Si(110) with all other surface sites terminated by H, reaction SiF4(g) → SiF3* + F* (dissociative adsorption) at two bonded surface atoms (bare Si and bare Si), 1.25 nm² cell; transition-state theory on r²SCAN+rVV10 (remark: this method missed its lab check on barriers); log10 of the reaction rate per free site (s⁻¹) from the gas phase at 1 Torr and 400 °C: -0.1; log10 of the reaction rate per free site (s⁻¹) from the gas phase at 1 Torr and 600 °C: 0.4; log10 of the reaction rate per free site (s⁻¹) from the gas phase at 1 Torr and 800 °C: 0.8; log10 of the reaction rate per free site (s⁻¹) from the gas phase at 1 Torr and 1000 °C: 1.1; log10(k_f/s⁻¹) at 400 °C starting from the adsorbed pre-reaction complex: 8.1; log10(k_f/s⁻¹) at 600 °C starting from the adsorbed pre-reaction complex: 8.9
α-cristobalite SiO2(101) with a single-silanol density of 4.9 × 10^14 cm⁻², etch step H(g) → H (on its neighbour O), with none of the surface's bonds parted (the first reaction of H• near the Si-O back bond of (*O)2(*S)SiF; S in place of one of the site's O neighbours), 1.63 nm² cell; transition-state theory on HSE06-D3(BJ)//r²SCAN+rVV10 (remark: this method missed its lab check on barriers; another bond may react more easily; semilocal DFT tends to lower or remove radicals' barriers); log10 of the reaction rate per free site (s⁻¹) from the gas at 1 Torr and 25 °C: -22.6; log10 of the reaction rate per free site (s⁻¹) from the gas at 1 Torr and 250 °C: -10.8; log10 of the reaction rate per free site (s⁻¹) from the gas at 1 Torr and 600 °C: -4.4